Calculated properties

At the r²SCAN level, In2PtLi [Fm-3m, #225] shows a real part ε1 of the complex permittivity for 633 nm light of 1.0 and an ε″(633 nm) of 8.9. According to r²SCAN, TiNiH3 [Cmcm] has a real part ε1 of the complex permittivity for 633 nm light of 1.2 and an ε″(633 nm) of 18. At the r²SCAN level, Li2MgHg3 [P4/mmm] shows a real part ε1 of the complex permittivity for 633 nm light of -22 and an ε″(633 nm) of 16. At the r²SCAN level, Sc2GeN [R-3m] shows a real part ε1 of the complex permittivity for 633 nm light of -2.4 and an ε″(633 nm) of 18. At the r²SCAN+rVV10 level, GaAgTe2 [R3m, #160] shows a real part ε1 of the complex permittivity for 633 nm light of 6.8 and an ε″(633 nm) of 3.7. According to r²SCAN+rVV10, Ti2SbS6 [C2/m, #12] has a real part ε1 of the complex permittivity for 633 nm light of 5.3 and an ε″(633 nm) of 7.4. According to r²SCAN, CuCaSb2 [P4/nmm, #129] has a real part ε1 of the complex permittivity for 633 nm light of -4.3 and an ε″(633 nm) of 5.8. According to r²SCAN, In2NiMg [Cmcm, #63] has a real part ε1 of the complex permittivity for 633 nm light of 1.9 and an ε″(633 nm) of 23. At the r²SCAN level, GaMg2SrSi [I4mm, #107] shows a real part ε1 of the complex permittivity for 633 nm light of 0.71 and an ε″(633 nm) of 23. According to r²SCAN, Sn2NiMgLa [P4/nmm, #129] has a real part ε1 of the complex permittivity for 633 nm light of 1.8 and an ε″(633 nm) of 20. According to r²SCAN, TlSr2Na2 [I4/mmm, #139] has a real part ε1 of the complex permittivity for 633 nm light of -7.8 and an ε″(633 nm) of 5.0. According to r²SCAN+rVV10, Bi2InAu4Sb [I4/mmm, #139] has a real part ε1 of the complex permittivity for 633 nm light of -31 and an ε″(633 nm) of 20. At the r²SCAN level, Ir3Ni [R-3m, #166] shows a real part ε1 of the complex permittivity for 633 nm light of -24 and an ε″(633 nm) of 31. At the r²SCAN level, Sc6AsSe2S3 [C2/m] shows a real part ε1 of the complex permittivity for 633 nm light of -2.4 and an ε″(633 nm) of 4.0. At the r²SCAN level, CuPd10Mg6 [P-31m, #162] shows a real part ε1 of the complex permittivity for 633 nm light of -7.3 and an ε″(633 nm) of 14. At the r²SCAN level, Ga4Pd2RuCa [R-3m, #166] shows a real part ε1 of the complex permittivity for 633 nm light of 0.58 and an ε″(633 nm) of 18.